First-principles data

## thermal ALD of PtSi on Si-terminated PtSi(011) (axes b < a < c) from Pt(CH3)3Cp, then SiCl4, then H2, doses: 10 Pa for 2 s then 100 Pa for 10 s then 100 Pa for 10 s, with 5 s purges
a mean-field microkinetic model on rev-vdW-DF2 (worse than guessing on published processes) results
remark: this model missed its lab check; the model has no sink for the precursor's carbon, so any that stays limits growth; saturation is unsure, as dense layers rebuild the surface; no growth of PtSi, with solid C favoured; that may be false, as this functional puts deposition too far uphill
net GPC (Pt, 200 °C): 0.00 atoms/nm²
net GPC (Si, 200 °C): 0.00 atoms/nm²
net GPC (Pt, 300 °C): 0.00 atoms/nm²
net GPC (Si, 300 °C): 0.00 atoms/nm²